Calculations on an O atom (neighbours Ga at 1.83 Å (which has 4 O), Zn at 1.89 Å (4 O), Zn at 2.20 Å (4 O), In at 2.30 Å (6 O); 2.82 Å from the defect) at an O vacancy holding two H (charge +1; as two H on metals; the missing O was bonded to 1 Ga and 2 Zn; nearest metals Zn at 1.7 Å, Zn at 2.6 Å, Ga at 3.5 Å, Zn at 3.5 Å and Zn at 3.5 Å) in a-InGaZnO4 with DFT (r2SCAN) (remark: a learned potential made the glass; this form is never the stable one in HSE06) yield an isotropic component of the ¹⁷O hyperfine tensor of -23.7 MHz, a principal ¹⁷O HFCC (smallest in magnitude) of -16.0 MHz, an intermediate-magnitude principal value of the ¹⁷O hyperfine tensor of -16.2 MHz and a largest-magnitude principal value of the ¹⁷O hyperfine tensor of -38.9 MHz.